We ran r²SCAN on Ac<sub>2</sub>Cu (P-3m1, trigonal) and found that its computed E<sub>g</sub> is 0.00 eV.
We ran r²SCAN on YFeNiPt3 (P-6m2) and found that its computed E<sub>g</sub> is 0.00 eV.
We ran r2SCAN+U on LiMg<sub>2</sub>F<sub>5</sub> (C2/m, monoclinic) and found that its computed E<sub>g</sub> is 8.08 eV.
When CaPdSi<sub>3</sub> (I4mm, tetragonal) is calculated with r²SCAN, the computed E<sub>g</sub> is 0.00 eV.
We ran HSE06 on scheelite-type CaSeO<sub>4</sub> and found that its computed E<sub>g</sub> is 5.78 eV.
When MgMo2O7 (P21/c) is calculated with HSE06, the computed E<sub>g</sub> is 5.11 eV.
We ran DD-r2SCANH with spin-orbit coupling on Li<sub>3</sub>YN<sub>2</sub> (P-3m1, trigonal) and found that its computed E<sub>g</sub> is 3.00 eV.
When ZnInSbTe (R3m, rhombohedral) is calculated with r2SCAN+rVV10, the computed E<sub>g</sub> is 0.67 eV.
When MgZn(SeCN)<sub>4</sub> (P1, triclinic) is calculated with HSE06, the computed E<sub>g</sub> is 4.34 eV.
When CoAs<sub>2</sub> (P2<sub>1</sub>/c, monoclinic) is calculated with HSE06, the computed E<sub>g</sub> is 0.27 eV. As measured, it has a band gap of 0.35 eV (thermal gap, approximate).
We ran DD-r2SCANH with spin-orbit coupling on Cs<sub>3</sub>NbF<sub>8</sub> (I-42m, tetragonal) and found that its computed E<sub>g</sub> is 9.19 eV.
We ran HSE06 on Ga<sub>3</sub>PTe<sub>3</sub> (Pc, monoclinic) and found that its computed E<sub>g</sub> is 0.66 eV.
When TlPbSe<sub>2</sub> (I-42m, tetragonal) is calculated with r²SCAN, the computed E<sub>g</sub> is 0.31 eV.
We ran r2SCAN+rVV10 on KTi3O5N (Cmcm) and found that its computed E<sub>g</sub> is 2.46 eV.
When Li<sub>2</sub>PtAu (I4/mmm, tetragonal) is calculated with PBEsol, the computed E<sub>g</sub> is 0.00 eV.
We ran HSE06 on LiCaSb (Pnma) and found that its computed E<sub>g</sub> is 1.21 eV.